{"compound": "SiH2Br2 adsorbed on tetragonal MoSi2(110) with mixed Mo/Si termination", "method": "detailed balance with unit sticking on optB88-vdW//rev-vdW-DF2", "remark": "the same calculation in rev-vdW-DF2 missed its lab check on binding energies; some starts fell apart, so it may be short-lived", "log10 of the desorption rate constant in s⁻¹ (200 °C)": -4.9, "log10 of the desorption rate constant in s⁻¹ (300 °C)": -1.2, "log10 of the desorption rate constant in s⁻¹ (400 °C)": 1.4}
{"compound": "Si0.5Ge0.5(100) with Si–OH and Ge–H on every dimer, alternating sides along the dimer row", "system": "N atom (in C6H18N3Ti; bonded to 2 C and Ti; one of 3 alike) of the adsorbed product of the step O-H* + Ti(NMe2)4 → O-Ti(NMe2)3* + HNMe2, surface concentration Γ = 0.82 nm⁻²", "method": "r²SCAN ΔSCF on r²SCAN+rVV10 geometries", "remark": "its lab check passed, but had no case like this; one random arrangement of the alloy; the product may have lower forms", "core-level N 1s binding energy (from the vacuum level of the adsorbate-free surface, calibrated to one measured line) [eV]": 402.35}
{"compound": "m-HfO2", "system": "Ba–Sr defect pair (BaHf–SrHf), energetically preferred configuration in each charge state", "method": "HSE06", "remark": "the pair may not be bound; its two charges lie on unlike sites or axes; not checked against measurements", "transition level above the valence band top at a hydrostatic volume change of -1.5% (-2/-4) [eV]": 2.162, "transition level above the valence band top at a hydrostatic volume change of +1.5% (-2/-4) [eV]": 2.319, "transition level above the valence band top at -2% biaxial strain in the (001) plane (-2/-4) [eV]": 2.468, "transition level above the valence band top at +2% biaxial strain in the (001) plane (-2/-4) [eV]": 2.148, "transition level above the valence band top at -1% strain under uniaxial stress along [100] (-2/-4) [eV]": 2.207, "transition level above the valence band top at +1% strain under uniaxial stress along [100] (-2/-4) [eV]": 2.291}
{"compound": "near-interface H interstitial in the o-HfO2(100)/a-Al2O3 stack", "system": "1.5 Å into the orthorhombic HfO2 from interface 1, bonded to 1 Hf + 1 O at charge +1, bonded to 2 Hf at charge -1", "method": "HSE06", "remark": "one site in one model; the H stays a proton, with its electrons on the stack's own atoms; this method missed its lab check", "effective correlation energy U (charge 0) [eV]": -2.85}
{"compound": "(110) face of bare tantalum", "system": "ordered monolayer of the sulfonic acid C4H10O3S (R-SO3H → RSO3* + ½ H2, R = butyl), 3.72 molecules/nm², 2 per cell", "method": "rev-vdW-DF2", "number of gauche bonds in the tails [per cell]": 0, "mean number of bonds to the surface [per molecule]": 3, "mean bond length from the molecule's O to the surface's Ta [Å]": 2.26}
{"compound": "sapphire (Al2O3)", "system": "Ca–Hf defect pair (CaAl–HfAl), charge +1, spin 1/2, about C1 symmetry, nucleus: Hf with 6 O at 2.00 to 2.07 Å, part of the defect, 5.35 Å from the atom with the most spin", "method": "r²SCAN on HSE06 geometries", "remark": "the isotropic part lacks core polarization", "isotropic ¹⁷⁷Hf hyperfine coupling a [MHz]": -0.34, "axial ¹⁷⁷Hf hyperfine coupling b (A∥ = a + 2b) [MHz]": 0.03}
{"compound": "a-Si:H with C_H = 10 at.% (simulation cell: H12Si108)", "system": "reaction Si-Si + CH3OH → Si-OCH3 + H-Si of one molecule with one Si-Si bond, for a typical Si–Si bond of 2.38 Å, with 4 Si neighbors on the attacked atom and 4 on the leaving atom, whose other bonds make angles of 96°, 110° and 131° with this bond", "method": "r²SCAN+rVV10", "remark": "a learned potential made the glass", "computed gap of the cell at Γ (before the molecule comes) [eV]": 1.17, "computed gap of the cell at Γ (with the molecule beside it, before it reacts) [eV]": 1.18}
{"compound": "hexagonal La2O3", "system": "Al–N defect pair (AlLa–NO), charge 0, spin 1/2, on the O site with 6 La at a mean 2.73 Å, about Cs symmetry, nucleus: O with 4 La at 2.36 to 2.48 Å, 4.75 Å from the atom with the most spin", "method": "HSE06", "remark": "this charge is never the stable one", "net p spin on the atom (in its PAW sphere) [electrons]": 0.016}
{"compound": "the gas-phase protolysis YCp3 + CH3OH → Y(CH3O)Cp2 + CpH", "method": "PBE0-D3(BJ)//ωB97X-D3(BJ)", "remark": "the same calculation in ωB97M-V missed its lab check on activation energies; the saddle lies below the separated products", "activation enthalpy at 298 K (from separated reactants, singlet path) [kJ/mol]": -4.2}
{"compound": "MoC", "space_group": "#187", "system": "Pt diffusion via vacancies, Mo-site substitutional–vacancy pair, vacancy also on the Mo site", "method": "optB86b-vdW on r²SCAN geometries", "remark": "the same calculation in r2SCAN missed its lab check", "activation energy of diffusion at a fixed vacancy concentration [eV]": 2.69}
{"compound": "vacant O site near the boundary between non-crystalline Y2O3 and non-crystalline SiO2", "system": "interface 1, depth 0.7 Å into a-Y2O3, CN(Si) = 1, CN(Y) = 3", "method": "r2SCAN", "remark": "one site in one model; shallow levels aren't counted; a nearby site is lower; a lower state of another sort isn't counted; a lower structure may be missing", "stable charge with the Fermi level at the VBM of amorphous Y2O3 [e]": 2, "stable charge with the Fermi level at the CBM of amorphous Y2O3 [e]": 0.00}
{"compound": "amorphous oxide of In and Zn in the atomic ratio 2:1", "system": "O atom (neighbours Zn at 1.97 Å (which has 4 O), In at 2.11 Å (4 O), In at 2.17 Å (6 O); 2.33 Å from the defect) at an O vacancy (charge +2; the missing O was bonded to 3 In and 1 Zn; nearest metals In at 2.1 Å, In at 2.2 Å, Zn at 2.3 Å, In at 2.7 Å and Zn at 3.2 Å), broadening of 1 eV, energy axis shifted so the ZnO peak matches experiment", "method": "r²SCAN with half a core hole", "remark": "not checked against measurements; a learned potential made the glass; includes a lasting rearrangement of the glass", "peak cross-section of the O K-edge absorption (1st of 4 peaks) [Mb]": 0.92, "peak cross-section of the O K-edge absorption (2nd of 4 peaks) [Mb]": 1.05, "peak cross-section of the O K-edge absorption (3rd of 4 peaks) [Mb]": 0.59, "peak cross-section of the O K-edge absorption (4th of 4 peaks) [Mb]": 0.42}
{"compound": "one Ir-for-Si substitution 0.4 Å deep in NbSi2(10-12) with Si termination", "method": "r²SCAN+rVV10 on rescaled rev-vdW-DF2 geometries", "remark": "the same calculation in rev-vdW-DF2 missed its lab check on pure metals", "substitution energy (Ir taken from solid Ir, Si returned to solid Si) [eV]": 1.13, "segregation energy (from the like site 4.1 Å deep, negative if this site is favored) [eV]": -0.41}
{"compound": "c-BAs", "system": "Cu on B's site, net spin 1 μB at charge -1 and 0 μB at charge -2", "method": "r2SCAN", "mass-weighted displacement ΔQ between the charge states (-1/-2) [amu^½ Å]": 1.08, "largest displacement of an atom between the charge states (-1/-2) [Å]": 0.05}
{"compound": "bare Rh(100) following hydrogen adsorption, 13.9 × 10¹⁴ cm⁻² H added", "system": "reaction 1/2 H2(g) → H(surface), 1.15 nm² surface cell", "method": "rev-vdW-DF2//r²SCAN+rVV10", "remark": "r2SCAN+rVV10 missed its lab check; r2SCAN+rVV10's magnetism here may be an artefact", "mean reaction energy (from zero up to this coverage) [eV]": -0.49, "mean reaction energy (from 10.5 per nm² up to this coverage) [eV]": -0.46}
{"compound": "a-InGaZnO (In:Ga:Zn = 2:3:1)", "system": "Ga atom (bonded to 5 O; 3.54 Å from the defect) at interstitial H (charge +1; as a hydroxyl; nearest metals Ga at 2.4 Å, Ga at 2.5 Å, Ga at 2.6 Å, In at 2.8 Å and Zn at 2.8 Å)", "method": "HSE06 on r²SCAN geometries", "remark": "such values missed their lab check; a learned potential made the glass; the sign means little, as η is near 1", "quadrupole coupling C_Q of ⁷¹Ga [MHz]": 17.0}
{"compound": "In2O3 (Ia-3) doped with bismuth to 4.8×10²⁰ cm⁻³ (1.56% of the indium sites)", "system": "ordered neutral dopants, site coordinated by 6 O, undoped-host r2SCAN lattice, point symmetry -3", "method": "r2SCAN", "remark": "not checked against measurements; another form is close in energy, and other methods may prefer it", "mean nearest-neighbor distance of Bi [Å]": 2.320, "displacement of Bi from the lattice site [Å]": 0.00, "mean nearest-neighbor distance of the replaced atom in the undoped host [Å]": 2.183, "mean linear lattice strain if the cell were freed [%]": 0.150, "linear lattice strain per dopant density [Å³]": 3.15, "computed change in the band gap from the dopants' lattice strain alone [eV]": -0.026}
{"compound": "amorphous oxide of Ga and Zn in the atomic ratio 2:1", "system": "Ga atom (neighbours O at 1.84, 1.89 and 1.89 Å; H at 1.56 Å; nearest metal Zn at 3.15 Å; 1.56 Å from the defect) at an O vacancy holding two H (charge 0; as two H on metals; the missing O was bonded to 2 Ga and 1 Zn; nearest metals Ga at 2.0 Å, Zn at 2.0 Å, Ga at 2.3 Å, Ga at 3.2 Å and Ga at 3.2 Å)", "method": "r2SCAN", "remark": "such values missed their lab check; a learned potential made the glass", "quadrupole coupling C_Q of ⁷¹Ga [MHz]": -19.4, "field-gradient asymmetry η": 0.56}
{"compound": "centrosymmetric orthorhombic (Pbcn) HfO2 with Ba dopants on 6.25% and Mo dopants on 6.25% of the metal sites", "system": "fully relaxed, single Hf28Ba2Mo2O64 SQS", "method": "r²SCAN+rVV10", "remark": "not checked against measurements", "energy relative to the polar Pca21 phase [meV per formula unit]": 9.3}
{"compound": "amorphous InGaZnO4 (cooled at 3 K/ps)", "system": "O atom (bonded to 2 In and 2 Zn; 3.81 Å from the defect) at interstitial H (charge +1; as a hydroxyl; nearest metals Ga at 2.3 Å, Ga at 2.6 Å, In at 2.8 Å, Zn at 2.9 Å and In at 3.0 Å)", "method": "LAK on r²SCAN geometries", "remark": "such values missed their lab check; a learned potential made the glass; includes a lasting rearrangement of the glass", "quadrupole coupling C_Q of ¹⁷O [MHz]": -2.26}
{"compound": "amorphous oxide of In and Ga in the atomic ratio 1:5", "system": "Ga atom (bonded to 4 O; 2.40 Å from the defect) at interstitial H (charge +1; as a hydroxyl; nearest metals Ga at 2.4 Å, Ga at 2.5 Å, In at 2.5 Å, Ga at 2.7 Å and Ga at 3.3 Å)", "method": "LAK on r²SCAN geometries", "remark": "such values missed their lab check; a learned potential made the glass", "quadrupole coupling C_Q of ⁷¹Ga [MHz]": 17.0}
{"compound": "single gallium adatom on 4H-SiC(0001) bearing one H on each top Si atom", "method": "HSE06//r²SCAN+rVV10", "remark": "the same calculation in r2SCAN+rVV10 missed its lab check on barriers", "hopping diffusion barrier in the easiest direction [eV]": 0.013}
{"compound": "polar Pca2₁ phase of ZrO2 with 3.12 cat.% Si and 3.12 cat.% Ti", "system": "fully relaxed, one Zr30SiTiO64 SQS, uniform shift-across (SA) switching path through Pbcm, O passing through the cation planes", "method": "r²SCAN+rVV10", "remark": "this method missed its lab check; the polar phase is strongly distorted; real films switch at far lower fields", "intrinsic coercive field from the path's steepest slope (forward) [MV/cm]": 31.1, "intrinsic coercive field from the path's steepest slope (backward) [MV/cm]": 13.3}
{"compound": "a-InGaZnO (In:Ga:Zn = 3:2:1)", "system": "In atom (bonded to 5 O and 1 H; to 6 O without the defect; 2.36 Å from the defect) at an O vacancy holding one H (charge +1; as H on metal; the missing O was bonded to 3 In; nearest metals In at 2.0 Å, In at 2.5 Å, In at 3.2 Å, In at 3.3 Å and Ga at 3.5 Å)", "method": "r2SCAN", "remark": "such values missed their lab check, which had only other elements; a learned potential made the glass", "quadrupole coupling C_Q of ¹¹⁵In [MHz]": 224, "field-gradient asymmetry η": 0.82}
{"compound": "clean NiAl(110) surface with an adsorbed Re_6 cluster", "system": "lowest-energy 3D or upright configuration", "method": "r²SCAN+rVV10", "remark": "the program warned about an electronic state", "shortest Re-Re distance within the cluster [Å]": 2.32, "shortest distance to a surface Al atom [Å]": 2.47, "net Bader charge on the cluster [e]": -1.59, "net Hirshfeld spin moment on the cluster [μB]": 1.6, "adhesion energy against the free cluster frozen in this shape (positive if bound) [eV]": 14.67}
{"compound": "amorphous GeSe2", "system": "reaction Se-Se + CH3OH → Se-OCH3 + H-Se of one molecule with one Se-Se bond, at one 2.34 Å bond picked as typical, with the attacked Se bonded to 1 Se and 1 Ge, and the leaving Se to 1 Se and 1 Ge at an angle of 98° to the bond, in the product", "method": "r²SCAN+rVV10", "remark": "a learned potential made the glass", "distance from the attacked Se to the leaving Se [Å]": 3.05, "distance from the attacked Se to the molecule's O [Å]": 1.84, "distance from the molecule's O to the transferred H [Å]": 5.70, "distance from the leaving Se to the transferred H [Å]": 1.48}
{"compound": "surface reaction CH3OH_ads → CH3O_ads + H_ads on Mo(110) with 7.1 × 10¹⁴ cm⁻² of preadsorbed CO", "system": "surface cell area 1.12 nm²", "method": "r²SCAN+rVV10//rev-vdW-DF2", "remark": "the same calculation in rev-vdW-DF2 missed its lab check on clean surfaces' barriers; the barrier may be too high, as the path starts above the reactants' lowest state", "activation barrier from the adsorbed reactant [eV]": 0.56, "reverse activation barrier from the separately adsorbed products [eV]": 1.78, "energy of the transition state less that on the clean surface, both relative to the gas [eV]": 0.00}
{"compound": "gaseous SeH(NiPr2)", "system": "name: (diisopropylamido)hydridoselenium", "method": "binary-encounter-Bethe (BEB) theory on G0W0 levels//ωB97X-D3(BJ)", "remark": "this method missed its lab check", "peak total electron-impact ionization cross section [Å²]": 25.1}
{"compound": "Ga3AlP4", "space_group": "P-43m", "system": "Sn on P's site, an ordered alloy", "method": "DD-RSH-CAM", "remark": "this method missed its lab check", "transition level above valence band (+1/0) [eV]": 0.51, "transition level below conduction band (+1/0) [eV]": 1.87, "transition level above valence band (0/-1) [eV]": 0.82, "transition level below conduction band (0/-1) [eV]": 1.55}
{"compound": "cubic zinc-blende AlN with 6.25% of the cations substituted by Mg and 2.08% by Mo", "system": "fully relaxed, single Al44Mg3MoN48 SQS", "method": "r²SCAN+rVV10", "remark": "not checked against measurements", "energy relative to the wurtzite phase [meV per formula unit]": 40.2}
{"compound": "a-InGaZnO (In:Ga:Zn = 1:2:1)", "system": "O atom (bonded to 1 In, 2 Ga and 1 Zn at 1.86 to 2.35 Å), pristine structure from quench run 8", "method": "HSE06 on r²SCAN geometries", "remark": "such values missed their lab check; a learned potential made the glass", "quadrupole coupling C_Q of ¹⁷O [MHz]": 2.03}
{"compound": "clean MgO(100) surface", "system": "ligand transfer O* + CH3COCl → O-CO(CH3)* + Cl*, which hands Cl to a top Mg atom (originally bonded to 5 O), 1.41 nm² surface cell", "method": "HSE06-D3(BJ)//r²SCAN+rVV10", "remark": "not checked against measurements", "adsorption energy before reaction (negative if bound) [eV]": -0.63, "reaction energy (from the separated reactants to the product) [eV]": -1.64}